Mn2FeGe in P4/mmm by PBEsol+SOC -> computed band gap 0.00 eV
Sr2AgSb in R-3m by TM (remark: doubtful: the gap is so narrow that the bands may be crossed or inverted) -> computed band gap 0.04 eV